Simulation summary

[r²SCAN] Ca2N on 4H-SiC(0001): interfacial energy γ = 1.74 J m-2
[r²SCAN+rVV10] 4H SiC(0001)A on P63/mmc MoTe2(0001): W_sep = 0.68 J m-2, minimum interfacial distance = 2.12 angstrom, interface dipole Δ = 0.65 eV
[r²SCAN+rVV10 with HSE06 band edges] P42/mnm MgF2(100) on I4/mmm Ca4P2O(001): VBO (MgF2 − Ca4P2O) = -6.10 eV, CBO (MgF2 − Ca4P2O) = 1.50 eV
[a dielectric-dependent hybrid+SOC] KTaO3/Ba0.5Sr0.5Sn0.5Ti0.5O3 heterostructure grown on KTaO3(001): VBO (KTaO3 − Ba0.5Sr0.5Sn0.5Ti0.5O3) = 0.012 eV, computed Eg(KTaO3) = 3.775 eV, computed Eg(Ba0.5Sr0.5Sn0.5Ti0.5O3) = 5.162 eV